Formula  Symmetry  System  Functional  Remark  Surface energy [J/m2]
MnGa2F6 (manganese gallium fluoride)  Pnma, orthorhombic  (0 2 1) facet  r²SCAN  perhaps lowered by a distortion  0.4
Sr15CaCo8Nb8O48(1 1 1)  Cm, monoclinic  no spin  r2SCAN+U  -  1.6
Mn5Fe5Si6 (manganese iron silicide)  Amm2, orthorhombic  (0 1 0) facet  r²SCAN  -  2.1
Mg-Rh compound MgRh3  Pm-3m, cubic  (1 1 0) facet  r²SCAN  -  2.0
Ga2Ti5N3  R-3m  (01-18) surface  r²SCAN  -  2.0
Cs-Au-Bi compound CsAu2Bi2  C2/m, monoclinic  (0 0 1) facet  r2SCAN+rVV10  -  0.4
B6P  R-3m  (20-25) surface  r2SCAN+rVV10  -  3.5
D024 ZrPd3  P63/mmc  (10-10) surface  r²SCAN  -  1.9
Ba2CaMoO6 (barium calcium molybdenum oxide)  Fm-3m, cubic  (1 1 0) facet  r²SCAN  -  1.0
La12Y11AlO24(O2)12(0 1 0)  Cm, monoclinic  -  r²SCAN  perhaps lowered by a distortion  1.1
KNaSmNbO5(1 1 2)  P4/nmm, tetragonal  -  r²SCAN  -  0.7
CuGePS(0001)  R3m, rhombohedral  -  r²SCAN  -  0.5